{"formula": "ScIr₂Ga(001)", "sg": "No. 123", "case": "top layer a half layer of ScGa, then 2 Ir", "xc": "r2SCAN", "displacement of surface scandium atoms away from the middle of the slab [Å]": -0.13, "displacement of surface gallium atoms away from the middle of the slab [Å]": -0.52}
{"formula": "ordered ZnTe₀.₅Se₀.₅", "sg": "No. 115", "case": "substitutional F impurity at the Se site, in the growth that favours it most", "xc": "r²SCAN+rVV10 with HSE06 band edges", "defect formation energy of the +1 charge state for E_F at the valence band edge [eV]": 0.34, "defect formation energy of the 0 charge state for E_F at the valence band edge [eV]": 2.22, "defect formation energy of the -1 charge state for E_F at the valence band edge [eV]": 3.12}